Calculated properties

Calculations on the Cu2Ga2STe3 (11-1) surface (space group #5) with r²SCAN+rVV10 yield a semilocal electron affinity of 4.08 eV and a semilocal ionisation energy of 4.89 eV.